Calculated properties

Formula, Space group, Case, Functional, Nearest-neighbor Mn–C distance (4 C atoms) [Å], Mn–C stretching force constant for the 4 nearest C neighbors [eV/Å²], Nearest-neighbor Mn–Si distance (6 Si atoms) [Å], Mn–Si stretching force constant for the 6 nearest Si neighbors [eV/Å²]
3C-SiC, "F-43m, #216", "interstitial Mn (Mn_i), net charge: +2, number of unpaired electrons: 5", r2SCAN, 1.96, 12.6, 2.34, 7.6